Compound & Space group & System & Functional & Remark & Result \\
\hline
α-alumina & - & Au at the Al position, charge 0, spin 1, about C3 symmetry, nucleus: O with 3 Al at 1.84 to 2.00 Å and 1 Au at 2.16 Å, 2.16 Å from the atom with the most spin, mean of 3 alike & PBEsol on HSE06 geometries & - & ¹⁷O isotropic hyperfine coupling constant -32.4 MHz; uniaxial hyperfine constant b of the oxygen-17 nucleus (A∥ = a + 2b) -14.7 MHz; CQ(¹⁷O) 2.70 MHz; local spin population from Voronoi analysis 0.172 electrons \\
monoclinic hafnium oxide & P2_1/c & Hf vacancy defect paired with W at the Hf position, charge -1, spin 1/2, about C1 symmetry, nucleus: O with 4 Hf at 2.12 to 2.25 Å, 2.74 Å from the atom with the most spin & HSE06 hybrid DFT & this charge is never the stable one & ¹⁷O isotropic hyperfine coupling constant -4.04 MHz; uniaxial hyperfine constant b of the oxygen-17 nucleus (A∥ = a + 2b) -3.24 MHz; CQ(¹⁷O) -0.59 MHz; asymmetry parameter of the electric-field-gradient (EFG) tensor 0.28; local spin population from Voronoi analysis 0.016 electrons; PAW-sphere s spin population of the atom 0.001 electrons \\